Computed values

r2SCAN+U gives a disordered solid solution of Y2Mo0.25Ti1.75O7 (Fd-3m, No. 227) an E_form of -3.58 eV atom⁻¹.
r2SCAN gives In3GaO6 (Ia-3) an E_form of -1.87 eV atom⁻¹.
r2SCAN+rVV10 predicts that orthorhombic GaSnI2Br (Cmcm, No. 63) has an E_form of -0.50 eV atom⁻¹.
r2SCAN+U predicts that monoclinic Sr3CoIrO6 (C2/c, No. 15) has an E_form of -2.27 eV atom⁻¹.
r2SCAN predicts that rhombohedral GaAlP2 (R3m, No. 160) has an E_form of -0.63 eV atom⁻¹.
r2SCAN+rVV10 gives a disordered solid solution of GeTeSe (13.3% Se) (R3m, No. 160) an E_form of -0.06 eV atom⁻¹.
r2SCAN+rVV10 gives a random alloy of Bi1.8As0.2Te3 (R-3m) an E_form of -0.24 eV atom⁻¹.
r2SCAN predicts that a disordered solid solution of Sc5Ge0.75Sn2.25 (P63/mcm, No. 193) has an E_form of -0.78 eV atom⁻¹.
r2SCAN predicts that monoclinic Y2MoO6 has an E_form of -3.21 eV atom⁻¹.
r2SCAN gives thallium purple bronze TlMo6O17 an E_form of -2.06 eV atom⁻¹.
r2SCAN predicts that a disordered solid solution of Sr4Hf0.714Ti2.286O10 (I4/mmm, No. 139) has an E_form of -3.44 eV atom⁻¹.
Measurements on GeSb2Te4 (R-3m) find a formation enthalpy of -79.14 kJ/mol (layered tetradymite-like, 298 K, silver-saturated, extrapolated from 455-505 K, EMF of galvanic cells). r2SCAN+rVV10 gives rhombohedral GST-124 an E_form of -0.10 eV atom⁻¹.